optB88-vdW//rev-vdW-DF2 predicts that the (100) surface of Rh2Si in Pnma (outer planes as cut: Rh/Rh/Si/Si at depths of 0.0/0.7/1.1/1.4 Å, axes: 5.5 × 3.9 × 7.4 Å) (remark: not checked against measurements) has a surface energy of 2.29 J/m2. LDA on r2SCAN+rVV10 geometries gives a free-standing (112) film of 8 cation layers cut from tetragonal (P42/nmc) ZrO2 (indexed on a 3.6 × 3.6 × 5.2 Å cell, with 1 × (O replaced by NH) on each face per 37 Å² cell) (remark: not checked against measurements; it may have no barrier to the lower form; only metastable) a surface energy (mean of both faces, relative to the crystal and free NH3 and H2O at 0 K) of 2.24 J/m2, an energy relative to the bulk monoclinic (P21/c) phase and free NH3 and H2O at 0 K of 701.8 meV per cation and an energy change from the bare film (per O replaced by NH, taking up NH3 and giving off H2O, negative if favorable) of 1.027 eV. rev-vdW-DF2 gives the (110) surface of orthorhombic iridium monosilicide (IrSi) in Pnma (outer planes as cut: Si/Si/Ir2/Si at depths of 0.0/0.4/0.9/1.4 Å, axes: 5.6 × 3.3 × 6.3 Å) (remark: not checked against measurements) a surface energy (at mid-range chemical potentials) of 1.99 J/m2, a surface energy (Si-poor limit) of 2.14 J/m2 and a surface energy (Si-rich limit) of 1.84 J/m2. one-shot HSE06 on r2SCAN+rVV10 orbitals and geometries predicts that a free-standing rutile (P42/mnm) SnO2(110) slab with 4 cation layers (2×1 cell, with 2 × (O replaced by 2 F) on each face per 43 Å² cell) (remark: not checked against measurements) has a surface energy (mean of both faces, relative to the crystal and free HF and H2O at 0 K) of -0.05 J/m2, an energy relative to the bulk rutile (P42/mnm) phase and free HF and H2O at 0 K of -16.9 meV per cation, an energy change from the bare film (per O replaced by 2 F, taking up HF and giving off H2O, negative if favorable) of -1.698 eV and a change in ionisation energy from the bare film (from the bulk band edge, mean of both faces) of 1.56 eV.